Simulation summary

formula & symmetry & system & theory & remark & result \\
\hline
the reaction NH2* → NH* + H* on Si-terminated TiSi(210) (axes b < c < a) & - & - & r²SCAN+rVV10//rev-vdW-DF2 & not checked against measurements & reaction energy (each species adsorbed separately) -0.47 eV \\
NbSi2 & P6222 & free-standing 0.66 nm thick (0001) film, 3 atomic layers & DFT-r2SCAN & - & relaxed interlayer spacing (layers 1 and 2 from the top) 2.180 Å; relaxed interlayer spacing (layers 2 and 3 from the top) 2.198 Å \\
the reaction BC* → B* + C* on Rh(211) & - & - & optB88-vdW//rev-vdW-DF2 & the same calculation in rev-vdW-DF2 missed its lab check & activation barrier from the adsorbed reactant 0.56 eV \\
amorphous indium-zinc oxide (2:1 In:Zn) & - & In atom (bonded to 4 O; 3.08 Å from the defect) at an O vacancy holding two H (charge 0; as two H on metals; the missing O was bonded to 4 In; nearest metals In at 2.1 Å, In at 2.2 Å, In at 2.7 Å, In at 3.0 Å and In at 3.5 Å) & DFT-r2SCAN & not checked against measurements; a learned potential made the glass; the structure isn't a minimum in HSE06; with the core hole its sign may differ & initial-state In 1s binding-energy shift (relative to its element's mean in the defect-free film) 0.30 eV; initial-state In 1s binding-energy shift (relative to the same atom without the defect) -0.09 eV \\
ordered Hf$_{0.5}$Zr$_{0.5}$O$_{2}$ & No. 7 & H at an interstitial site (H$_{\mathrm{i}}$), -1 charge state, polar o-phase, Hf and Zr ordered on alternate (001) planes & DFT-r2SCAN & such values missed their lab check, which had only other elements; the frozen core may make Hf's shifts 10 to 20% too large & initial-state Hf 4f binding-energy shift from the perfect crystal (one atom 2.0 Å from the defect's centre) -0.11 eV; initial-state Hf 4f binding-energy shift from the perfect crystal (one atom 2.6 Å from the defect's centre, the lower in value of 2 sorts there) -0.09 eV; initial-state Hf 4f binding-energy shift from the perfect crystal (one atom 2.6 Å from the defect's centre, the higher in value of 2 sorts there) 0.10 eV; initial-state Hf 4f binding-energy shift from the perfect crystal (one atom 3.2 Å from the defect's centre) -0.07 eV \\
otherwise H-covered 4H-SiC(000-1) with bilayer steps & - & reaction BH3(g) → BH2* + H* (dissociative adsorption; BH2 goes to the C atom and H to the Si atom) at an atom of a step's edge and a top atom bonded to it (bare Si and bare C), 2.62 nm² cell & r²SCAN+rVV10 & not checked against measurements & adsorption energy before reaction (negative if bound) -2.09 eV; reaction energy (from the separated reactants to the product) -3.35 eV \\
a-HfO$_{2}$/a-SiO$_{2}$ between TiN(001) electrodes with 1.7 extra O atoms per nm² & - & Ti atom (bonded to 1 O at 1.89 Å and 6 N at 2.05 to 2.34 Å; bonded to the added O; 2.1 Å into the electrode from the electrode's outer plane against the amorphous HfO2) at interstitial O (3.2 Å into the electrode from the electrode's outer plane against the amorphous HfO2) in a stack & DFT-r2SCAN & one small model of the interface & Bader charge of Ti (ground state) 1.89 e \\
dried amorphous SiO2, with strained, exposed Si and 1.4 free OH per nm² & - & F atom (in F5W; bonded to W; one of 5 alike) of reacted WF6 (split into F5W (on O) and F (on Si)), coverage 0.69 per nm² & PBEsol ΔSCF on r²SCAN+rVV10 geometries & not checked against measurements; one small patch, and a learned potential made the glass; the surface is metastable, as it has a lower form; other products may be lower; less sure, as electrons probably drifted into a level that the hole pulls down & core-level F 1s binding-energy shift (relative to F bonded to W in gaseous WF6) -1.39 eV \\
the reactant complex of the gas-phase protolysis MoOF4 + HCOOH → MoO(HCOO)F3 + HF & - & singlet & ωB97X-D3(BJ) & - & Mo-F distance (bond that the reaction breaks) 1.90 Å; Mo-F Mayer bond order (bond that the reaction breaks) 0.73; H-O distance (bond that the reaction breaks) 0.99 Å; H-O Mayer bond order (bond that the reaction breaks) 0.91; Mo-O distance (bond that the reaction forms) 2.37 Å; Mo-O Mayer bond order (bond that the reaction forms) 0.28 \\
NH$_{2}$/NH$_{3}$-terminated AlN(0001) (3:1 ratio, all surface Al atoms capped) & - & band of the wag of NH2 bonded to Al (mixed with the rock of NH2 bonded to Al; motion of the slab's own bonds; the highest in wavenumber of 3 such; one mode per cell), simulation cell of 1.0 nm² & rev-vdW-DF2 & the slab has an unscreened polarization field & harmonic wavenumber 746 cm-1 \\
C$_{2}$H$_{5}$⁻ formation by electron attachment to gas-phase C$_{2}$H$_{5}$I with loss of a neutral iodine atom & - & parent molecule: iodoethane & B2GP-PLYP-D3(BJ)//ωB97X-D3(BJ) & not checked against measurements & thermochemical threshold energy at 0 K 2.62 eV \\
the transition state of the gas-phase ligand exchange TaF5 + SiH2I2 → TaF4I + SiH2FI & - & singlet path & ωB97X-D3(BJ) & - & magnitude of the imaginary frequency 138 cm-1; total Hirshfeld charge on the first reactant's atoms -0.09 e \\
gas-phase dissociation Fe(allyl)2 → Fe(allyl) + allyl & - & - & PBE0-D3(BJ)//ωB97X-D3(BJ) & not checked against measurements; a ground state's spin is unsure & bond dissociation energy at 0 K 3.02 eV \\
solution-phase equilibrium [TaCl$_{2}$(OH)$_{4}$]⁻ ⇄ [TaOCl$_{2}$(OH)$_{3}$]²⁻ + H⁺ (solvent: water) & - & - & ωB97M-V/SMD//B3LYP-D4 with no outer waters and a literature proton hydration energy & this method missed its lab check; the method's mean absolute error on like measurements is 4.1 log units & pKa at 25 °C 4.5; standard Gibbs energy of reaction at 25 °C 25.6 kJ/mol \\
fluorite-type CoSi2 & Fm-3m & Cu migration by the vacancy mechanism, path: the lowest for long-range travel, on Co's site, paired with a vacancy of Co & DFT-PBEsol & not checked against measurements & migration barrier 2.45 eV \\
ZnInGaO$_{4}$ (IGZO) & No. 160 & K at an interstitial site (K$_{\mathrm{i}}$) & r²SCAN with HSE06 band edges & a lower state may be missing & highest stable charge 1 e; lowest stable charge 0.00 e \\
amorphous Si$_{3}$N$_{4}$ surface with 4.3 NH$_{2}$ nm⁻² and 4.3 NH nm⁻² & - & reaction [C2F3O2]* + MoCl5 → Cl* + [C2F3O2]MoCl4 at a full inhibitor layer of CF3COOH (bound by CF3COOH + NH2* → C2O2F3* + NH3; 3.4 per nm²), in-plane cell area 1.16 nm², pressure of the gas 10 Pa & transition-state theory on rev-vdW-DF2//r²SCAN+rVV10 & not checked against measurements; its edge-sharing tetrahedra may be unusually reactive; one patch of a glass that a learned potential made; the slab has a lower form; with estimated vibrations & log10 of the net rate per site in s⁻¹, ignoring competing reactions (250 °C) -17.0; log10 of the net rate per site in s⁻¹, ignoring competing reactions (400 °C) -13.7; log10 of the net rate per site in s⁻¹, ignoring competing reactions (550 °C) -11.5 \\
P21/c-phase ZrO$_{2}$ with 6.25% of cation sites Y, 6.25% of cation sites Ga and 3.12% of O sites vacant to compensate charge & - & zero pressure, one Zr$_{28}$Y$_{2}$Ga$_{2}$O$_{62}$ SQS & DFT-r2SCAN & not checked against measurements & mean optical permittivity 4.69 \\
amorphous indium-gallium oxide (1:1 In:Ga) & - & O atom (bonded to 1 In and 2 Ga; 2.96 Å from the defect) at interstitial H (charge -1; as H on metal; nearest metals In at 1.8 Å, Ga at 2.7 Å, In at 2.8 Å, Ga at 2.9 Å and Ga at 3.1 Å) & DFT-r2SCAN & such values missed their lab check; a learned potential made the glass; usually not the lowest form at this charge & quadrupole coupling C_Q of ¹⁷O 4.65 MHz; field-gradient asymmetry η 0.76 \\
gaseous La(SiH3)3⁺ & - & doublet, rearranged, cation of: tris(silyl)lanthanum & ωB97X-D3(BJ) & - & zero-point energy 2.040 eV \\
bare NiSi(010), in the setting Pnma, whose b is the shortest axis & - & surface Ni atom (bonded to 4 Si, and to In of the adsorbate; 0.1 Å below the adsorbate-free surface's top heavy atom; one of 2 alike) beside reacted InMe3 (split into CH3In (on Ni and Si) and 2 × CH3 (on Si)), coverage 0.89 per nm² & RPBE ΔSCF on r²SCAN+rVV10 geometries & its lab check passed, but had no case like this; the thin slab distorts; the surface is metastable, as it has a lower form; other products may be lower & core-level Ni 2p3/2 binding-energy shift (relative to the substrate's own line) -0.82 eV \\
electron-attachment-induced cleavage of vapor-phase PF$_{2}$Br into neutral PFBr and the atomic fluorine anion & - & - & CCSD(T)//ωB97X-D3(BJ) & not checked against measurements & thermochemical threshold energy at 0 K 1.90 eV \\
hydroxylated monoclinic ZrO2(-111), with 4.5 bridging OH per nm², carrying the product of O-H* + RuCp2 → O-Ru(C5H5)* + CpH & - & reaction Ru(C5H5)* + H2 → RuH* + CpH, in-plane cell area 1.33 nm², pressure of the gas 10 Pa & transition-state theory on r²SCAN+rVV10 & not checked against measurements; a lower path may exist; the precursor's own reaction is doubtful; the product can fall back, so it assumes a further step that takes 1 s; with estimated vibrations & log10 of the net rate per site in s⁻¹, ignoring competing reactions (150 °C) -22.8; log10 of the net rate per site in s⁻¹, ignoring competing reactions (250 °C) -17.9; log10 of the net rate per site in s⁻¹, ignoring competing reactions (350 °C) -14.7; log10 of the net rate per site in s⁻¹, ignoring competing reactions (450 °C) -13.7 \\
amorphous gallium-zinc oxide (2:1 Ga:Zn) & - & Ga atom (bonded to 4 O; 3.44 Å from the defect) at an O vacancy (charge 0; the missing O was bonded to 2 Ga and 2 Zn; nearest metals Ga at 1.4 Å, Ga at 1.6 Å, Zn at 2.1 Å, Zn at 2.6 Å and Ga at 3.4 Å) & LAK on r²SCAN geometries & such values missed their lab check; a learned potential made the glass; the sign means little, as η is near 1 & quadrupole coupling C_Q of ⁷¹Ga -8.6 MHz \\
gas-phase dissociative ionization e⁻ + SiMe(OSiH3) → Si(OSiH3) + CH3⁺ + 2 e⁻ & - & - & r²SCAN-D4//ωB97X-D3(BJ) & not checked against measurements & thermochemical threshold energy at 0 K 13.09 eV \\
ligand exchange reaction [Ni(H$_{2}$O)$_{6}$]²⁺ + CH$_{5}$N → [Ni(CH$_{5}$N)(H$_{2}$O)$_{5}$]²⁺ + H$_{2}$O in water & - & ligand, in any protonation state: methylamine & PBE0-D3(BJ)/SMD//B3LYP-D4 with 12 explicit outer waters & the same calculation in ωB97M-V/SMD missed its lab check; the method's mean absolute error on like measurements is 2.2 log units & log10 of the binding constant at 25 °C 5.8 \\
monoclinic (P21/c) Hf0.5Zr0.5O2 with Mo on 12.5% of the cation sites and compensating vacancies on 6.25% of the cation sites & - & stress-free, one quasi-random Zr14Hf12Mo4O64 cell & r²SCAN+rVV10 & not checked against measurements & Hill bulk modulus 143 GPa; Hill shear modulus 77 GPa \\
Σ13 (510)[001] symmetric tilt grain boundary in diamond-cubic Si & - & - & DFT-PBEsol & from thin grains and few k-points, so it can be tenths of an eV off; a lower structure may exist & highest occupied level relative to the bulk valence band maximum -0.27 eV; lowest empty level relative to the bulk conduction band minimum 0.06 eV \\
loss of one H from SiH$_{3}$OC(CH$_{3}$)(CHC(CH$_{3}$)(O))* to form SiH$_{2}$OC(CH$_{3}$)(CHC(CH$_{3}$)(O))* and H* on ruthenium (10-15) & - & - & harmonic transition-state theory on RPBE//rev-vdW-DF2 & it probably has a faster way to split; no saddle, as the path falls straight to the products; a reactant or product has no intact minimum & log10 of the backward rate constant in s⁻¹ (300 °C, per site at unit coverages) -5.7 \\
OH⁻-mediated Hf–O bond scission in the HfO$_{2}$ model cluster Hf(OH)$_{3}$-OHf(OH)$_{3}$ in water & - & 1 further explicit water, etchant at 1 mol/L, hydrolysis & ωB97M-V/SMD//B3LYP-D4 & this method missed its lab check; the metal has fewer neighbors than in many solids, so may react far more easily than its film; the metal may hold too few waters; with so few waters the separated reactants lie too high, so the etchant seems too reactive; ωB97M-V's barriers on metals are below measured ones; forms with a further bridge, which can be much lower, were left out & Gibbs energy barrier at 25 °C (largest rise from the reactants or any minimum reached first) 59.3 kJ/mol; log10 of the Eyring rate per bond in s⁻¹ (25 °C, 1 mol/L of etchant) 2.4 \\
sublimation Al2(C5H9O2)2(C4H9)4(s) → Al2(C5H9O2)2(C4H9)4(g) (C5H9O2 has SMILES [O-]CC1CCCO1, C4H9 has SMILES [CH2-]C(C)C) & - & molecular crystal in the P-1 structure, primitive cell of 1 formula unit & r²SCAN-D4//rev-vdW-DF2 & the same calculation in rev-vdW-DF2 missed its lab check on differences between like compounds & static sublimation energy (no vibrations) 162.4 kJ/mol; sublimation enthalpy at 298 K (estimated as the static energy minus 2RT) 157.4 kJ/mol; D4 dispersion part of the static sublimation energy 104.0 kJ/mol \\
hydroxylated m-HfO$_{2}$(-111) [2.3 terminal + 2.3 bridging OH nm⁻², 0.8 OH nm⁻² → Br] & - & cell area 1.31 nm² & r²SCAN+rVV10 & - & highest occupied level of the slab's upper half (relative to vacuum) -6.53 eV; lowest unoccupied level of the slab's upper half (relative to vacuum) -1.97 eV \\